| formula | symmetry | system | theory | remark | average electron effective mass [m_e] |
|---|---|---|---|---|---|
| Ho3TaO7 | C2221 | - | HSE06 with spin-orbit coupling where it matters, over all directions | without spin-orbit coupling | 1.50 |
| Ba2Sn3O8 | C2/m | - | HSE06 with spin-orbit coupling where it matters, over all directions | - | 0.38 |
| YMoO3 | Pnma | - | r²SCAN+U+rVV10, without spin-orbit coupling, over all directions | - | 1.18 |
| rhombohedral TlScF6 | R-3 | - | r²SCAN+rVV10 | - | 0.91 |
| orthorhombic tin tungstate | - | - | r²SCAN+rVV10, without spin-orbit coupling, over all directions | - | 1.87 |
| wurtzite-derived Zn3MoN4 | - | - | HSE06 with spin-orbit coupling where it matters, over all directions | - | 2.04 |
| orthorhombic InAlN2 | Pmc2_1 | - | r²SCAN, without spin-orbit coupling, over all directions | - | 0.21 |
| tetragonal PbTiO4 | I4_1md | carriers: electrons | HSE06 with spin-orbit coupling where it matters, over all directions | - | 0.40 |
| CaPrCrO4 | Cmc21 | - | r²SCAN+rVV10 | - | 0.83 |
| orthorhombic silicon monotelluride | Cmc2_1 | - | r²SCAN, over all directions | - | 0.23 |
| Cd4ZnS5 | R3m | - | r²SCAN, without spin-orbit coupling, over all directions | - | 0.17 |
| GaAl3N4 | Cm | - | HSE06 with spin-orbit coupling where it matters, over all directions | - | 0.29 |
| α-NaFeO2-type SrHfN2 | R-3m | - | r²SCAN, without spin-orbit coupling, over all directions | - | 0.29 |
| WN2 | P6422 | - | r²SCAN, without spin-orbit coupling, over all directions | - | 0.31 |
| monoclinic CaGa4O7 | C2/c | - | HSE06 with spin-orbit coupling where it matters, over all directions | - | 0.38 |
| monoclinic Ba2(O2)F2 | C2/m | - | r²SCAN+rVV10 | - | 0.92 |
| rhombohedral CuAlP2S6 | R3 | - | r²SCAN, without spin-orbit coupling, over all directions | - | 0.36 |
| trigonal Mg2CdO3 | P-3m1 | - | HSE06 with spin-orbit coupling where it matters, over all directions | - | 0.34 |
| cubic Bi12SnO20 | I23 | - | HSE06 with spin-orbit coupling where it matters, over all directions | - | 0.99 |
| Ge3N4 | P31c | - | r²SCAN+rVV10, without spin-orbit coupling, over all directions | - | 0.27 |
| beta-silver metavanadate | Cm | - | r²SCAN+rVV10, without spin-orbit coupling, over all directions | - | 3.84 |
| tetragonal Ruddlesden-Popper Sr3Hf2O7 | I4/mmm | - | HSE06 with spin-orbit coupling where it matters, over all directions | - | 0.53 |
| trigonal barium antimonate | P-31m | - | r²SCAN, without spin-orbit coupling, over all directions | - | 0.45 |
| rhombohedral Ba3Bi2O8 | R-3m | - | HSE06 with spin-orbit coupling where it matters, over all directions | - | 0.41 |